First-principles data

When a (1 1 0) slab of tetragonal Y<sub>3</sub>Rh<sub>2</sub>In (No. 123) (4.8 Å thick film) is calculated with vdW-DF2, the WF is 3.63 eV.
When a (0001) slab of hexagonal Co<sub>3</sub>PtNi<sub>3</sub> (No. 176) (6.1 Å thick film) is calculated with r2SCAN+rVV10, the WF is 5.10 eV.
When orthorhombic Mn<sub>6</sub>Co<sub>2</sub>Al<sub>7</sub>Ge (No. 38) (small pair separation) is calculated with DFT-PBEsol, the DOS near E<sub>F</sub> (about ±0.4 eV) is 0.557 states/eV per atom, the near-E<sub>F</sub> spin polarization is -33.97 %, the net spin magnetisation per cell is 25.98 μ_B, the maximum local spin moment is 2.262 μ_B and the defect–defect interaction energy (negative if attractive) is 0.254 eV.
When a (0 1 0) slab of monoclinic Ca<sub>2</sub>GaGeAs (No. 11) (4.1 Å thick film) is calculated with DFT-PBEsol, the calculated smallest direct gap is 0.505 eV.